Simulation summary

Crystal & System & Method & Remark & Result \\
\hline
clean 4H-SiC (11-20) & S atom (in C2H5S; bonded to C, and to Si of the surface) of reacted EtSH (split into C2H5S (on Si) and H (on C)), coverage 0.93 per nm² & PBEsol ΔSCF on r2SCAN+rVV10 geometries & its lab check passed, but had no case like this; other products may be lower & E_B(S 2p3/2) (adsorbate-free surface E_vac = 0, calibrated to one experimental line) 167.10 eV \\
adsorbate-free cubic-phase TaN(100) with structural distortion & S atom (bonded to H and C, and to Ta of the surface) of intact adsorbed BuSH, coverage 0.65 per nm² & PBEsol ΔSCF on r2SCAN+rVV10 geometries & its lab check passed, but had no case like this; the thin slab distorts; the surface is metastable, as it has a lower form; the slab is probably too thin, so it may be 0.4 eV off & S 2p3/2 binding energy (referenced to the Fermi level, calibrated to one measured line) 164.39 eV \\
clean (10-10) surface of wurtzite ZnO & S atom (bonded to H and C, and to Zn of the surface) of intact adsorbed EtSH, coverage 0.75 per nm² & r2SCAN ΔSCF on r2SCAN+rVV10 geometries & its lab check passed, but had no case like this; at best metastable, as a reacted form is lower & E_B(S 2p3/2) (adsorbate-free surface E_vac = 0, calibrated to one experimental line) 169.57 eV \\
Ge(100)-2×1 surface saturated with H–Ge–Ge–SH dimers, all oriented the same way within a row & surface S atom (bonded to Ge, and to Hf of the adsorbate; accepting an H bond from S; 0.1 Å below the adsorbate-free surface's top heavy atom) beside the adsorbed product of the step S-H* + HfCl4 → S-HfCl3* + HCl, coverage 0.78 per nm² & HSE06 ΔSCF on r2SCAN+rVV10 geometries & its lab check passed, but had no case like this; the product may have lower forms & E_B(S 2p3/2) (adsorbate-free surface E_vac = 0, calibrated to one experimental line) 166.27 eV \\
bare Co(0001) & S atom (bonded to 3 Co of the surface) of reacted COS (split into CO (on Co) and S (on Co)), coverage 1.19 per nm² & r2SCAN ΔSCF on r2SCAN+rVV10 geometries & its lab check passed, but had no case like this; other products may be lower & S 2p3/2 binding energy (referenced to the Fermi level, calibrated to one measured line) 160.85 eV \\
F/a-HfO2 at 6.7 F atoms nm⁻² & S atom (bonded to H and C, and to Hf of the surface) of intact adsorbed EtSH, coverage 0.84 per nm² & HSE06 ΔSCF on r2SCAN+rVV10 geometries & its lab check passed, but had no case like this; one small patch, and a learned potential made the glass; the surface is metastable, as it has a lower form & E_B(S 2p3/2) (adsorbate-free surface E_vac = 0, calibrated to one experimental line) 169.66 eV \\
buckled-dimer Si0.5Ge0.5(100)p(2×2) surface without adsorbates & S atom (bonded to 2 H, and to Si of the surface) of intact adsorbed H2S, coverage 0.82 per nm² & HSE06 ΔSCF on r2SCAN+rVV10 geometries & its lab check passed, but had no case like this; one random arrangement of the alloy; at best metastable, as a reacted form is lower & E_B(S 2p3/2) (adsorbate-free surface E_vac = 0, calibrated to one experimental line) 169.39 eV \\
clean anatase TiO2(101) surface & S atom (bonded to 2 H, and to Ti of the surface; donating 2 H bonds to O) of intact adsorbed H2S, coverage 0.86 per nm² & PBEsol ΔSCF on r2SCAN+rVV10 geometries & its lab check passed, but had no case like this & E_B(S 2p3/2) (adsorbate-free surface E_vac = 0, calibrated to one experimental line) 169.18 eV \\
silanol-terminated SiO2 (α-cristobalite, (101) face) with 4.9 single ≡Si–OH sites per nm² & S atom (in C6H17HfN2S; bonded to H and Hf; accepting an H bond from O) of the adsorbed product of the step O-Hf(NEtMe)3* + H2S → O-Hf(NEtMe)2(SH)* + HNEtMe (earlier: Hf(NEtMe)4 binds at O-H and loses NEtMe as HNEtMe), coverage 0.61 per nm² & PBEsol ΔSCF on r2SCAN+rVV10 geometries & its lab check passed, but had no case like this; the product may have lower forms & E_B(S 2p3/2) (adsorbate-free surface E_vac = 0, calibrated to one experimental line) 167.53 eV \\
zinc-blende ZnS(110) with a monolayer of H2S (one per top-layer Zn) that is one-third dissociated to SH and H & surface S atom (bonded to H and Zn, and to Mo of the adsorbate; accepting an H bond from S, donating an H bond to S; 0.1 Å below the adsorbate-free surface's top heavy atom) beside intact adsorbed MoO2Cl2, coverage 0.82 per nm² & r2SCAN ΔSCF on r2SCAN+rVV10 geometries & its lab check passed, but had no case like this; the surface is metastable, as it has a lower form & E_B(S 2p3/2) (adsorbate-free surface E_vac = 0, calibrated to one experimental line) 167.25 eV; E_B(S 2p3/2) − E_B(substrate S 2p3/2) 0.88 eV; S 2p3/2 CLS in the initial-state approximation, relative to the substrate peak 0.39 eV; core-hole screening contribution to the S 2p3/2 BE shift relative to the substrate signal 0.49 eV \\
amorphous Si2N2O with 1.7 NH2, 3.4 OH and 3.4 NH per nm² & S atom (in CH3O3S, which has no bond to the surface; bonded to 3 O and C; accepting an H bond from N) of reacted MeSO3H (split into CH3O3S (with no bond to the surface) and H (on N)), coverage 0.85 per nm² & HSE06 ΔSCF on r2SCAN+rVV10 geometries & its lab check passed, but had no case like this; one small patch, and a learned potential made the glass; the surface is metastable, as it has a lower form; other products may be lower & E_B(S 2p3/2) (adsorbate-free surface E_vac = 0, calibrated to one experimental line) 172.68 eV \\